When a Fe-on-Al substitution in AlN (charge 0, spin 5/2, about C3v symmetry, nucleus: N with 3 Al at 1.88 to 1.89 Å and 1 Fe at 1.95 Å, 1.95 Å from the atom with the most spin, mean of 3 alike) is calculated with PBEsol on HSE06 geometries, the isotropic ¹⁴N hyperfine coupling a is 2.96 MHz, the axial ¹⁴N hyperfine coupling b (A∥ = a + 2b) is 0.85 MHz, the quadrupole coupling eQVzz/h of ¹⁴N is 0.34 MHz and the net spin on the atom (in its Voronoi cell) is 0.213 electrons.
When a Pd-on-Ga substitution in GaN (charge -1, spin 1, about Cs symmetry, nucleus: N with 3 Ga at 1.90 to 1.91 Å and 1 Pd at 2.14 Å, 2.14 Å from the atom with the most spin) is calculated with HSE06, the isotropic ¹⁴N hyperfine coupling a is 16.8 MHz, the axial ¹⁴N hyperfine coupling b (A∥ = a + 2b) is 5.16 MHz, the quadrupole coupling eQVzz/h of ¹⁴N is 0.40 MHz, the field-gradient asymmetry η is 0.80, the net spin on the atom (in its Voronoi cell) is 0.219 electrons and the net s spin on the atom (in its PAW sphere) is 0.014 electrons.